{"compound": "IO₂PbSb", "space_group": "Cmcm, No. 63", "method": "r2SCAN meta-GGA", "density of states effective mass for electrons [m_0]": 0.37, "conduction band effective density of states N_c at room temperature [cm^-3]": 5.6e+18, "E_CB2 − E_CB1 [eV]": 0.11, "hole effective mass [m_0]": 1.0, "hole DOS mass m_dh [m_0]": 3.2, "effective valence band density of states (300 K) [cm^-3]": 1.4e+20}
{"compound": "elpasolite Cl₆Cs₂NaSm", "method": "r²SCAN+rVV10 shifted to the HSE06 gap", "optical absorption edge at 10 μm⁻¹ (direct transitions only) [eV]": 6.70, "direct-transition absorption coefficient α(589 nm) [per μm]": 0.00, "η_max of an ideal 0.5 μm thick solar cell (direct transitions only) [%]": 0.0}
{"compound": "Cs2Ni2PuS4", "space_group": "C2/m", "method": "HSE06 hybrid DFT", "calculated single-spin-channel band gap [eV]": 3.08}
{"compound": "H₂NpO₆P₂", "space_group": "C2/m, No. 12", "method": "r²SCAN+rVV10", "Np 6d orbital occupancy per atom": 1.4, "occupied Np 6d band center relative to the valence band maximum [eV]": -5.05, "Np 5f orbital occupancy per atom": 3.7, "occupied Np 5f band center relative to the valence band maximum [eV]": -0.82, "H 1s orbital occupancy per atom": 1.0, "occupied H 1s band center relative to the valence band maximum [eV]": -5.19}